First-principles data

Q: What does ωB97M-V//ωB97X-D3(BJ) give for gaseous TaO(NH2)2⁺ (cation of: diamidooxotantalum)?
A: The multiplicity of the electronic ground state is 1.

Task: estimate the ωB97M-V//ωB97X-D3(BJ) result for gaseous NbOCl2⁺ (cation of: dichlorooxoniobium).
Answer: multiplicity of the electronic ground state 1

Q: What does ωB97M-V//ωB97X-D3(BJ) give for gaseous RuH2Cl2⁺ (rearranged, cation of: dichlorodihydridoruthenium)?
A: The multiplicity of the electronic ground state is 4.

Q: What does ωB97M-V//ωB97X-D3(BJ) give for gaseous Sc(MeCp)⁺ (cation of: (methylcyclopentadienyl)scandium)?
A: The multiplicity of the electronic ground state is 2.

Task: estimate the ωB97M-V//PBE0-D3(BJ) result for gaseous NiCl2(CO) (remark: a ground state's spin is unsure).
Answer: ground-state spin multiplicity (2S+1) 3

Q: What does ωB97M-V//ωB97X-D3(BJ) give for gaseous Nb(OEt)3⁻ (anion of: triethoxoniobium) (remark: the ion is at best metastable)?
A: The multiplicity of the electronic ground state is 2.

Q: What does ωB97M-V//ωB97X-D3(BJ) give for gaseous BiO (name: bismuth monoxide)?
A: The multiplicity of the electronic ground state is 2.

Q: What does ωB97M-V//ωB97X-D3(BJ) give for gaseous IrCl(OH)⁺ (cation of: chloro(hydroxo)iridium) (remark: a ground state's spin is unsure; spin-contaminated)?
A: The multiplicity of the electronic ground state is 1.

Task: estimate the ωB97M-V//ωB97X-D3(BJ) result for gaseous Rh(C5Me5)⁻ (anion of: (pentamethylcyclopentadienyl)rhodium).
Answer: multiplicity of the electronic ground state 4

Q: What does ωB97M-V//ωB97X-D3(BJ) give for gaseous W(CO)3(N2)⁺ (cation of: tricarbonyl(dinitrogen)tungsten)?
A: The multiplicity of the electronic ground state is 2.

Q: What does ωB97M-V//ωB97X-D3(BJ) give for gaseous Ir(SiH3)(CO)2 (name: dicarbonyl(silyl)iridium)?
A: The multiplicity of the electronic ground state is 1.

Q: What does ωB97M-V//PBE0-D3(BJ) give for gaseous VBr2?
A: The ground-state spin multiplicity (2S+1) is 4.